Calculated properties

When Ag2ZnIn2S5 (Cm) is calculated with r2SCAN+rVV10, the shear modulus G is 17 GPa and the E is 47 GPa.
We ran r2SCAN+rVV10 on Ca2CuGa (P21/m) and found that its E_f is -0.29 eV per atom.
When Zn8MnTa15N32(1-11) surface (P1) is calculated with r2SCAN, the surface energy per unit area is 1.68 J m-2.
We ran r2SCAN+rVV10 on interstitial Mg in Cd7ZnTe8 (F-43m) and found that its change in total cell magnetisation on addition of one magnesium atom is 0.00 μ_B.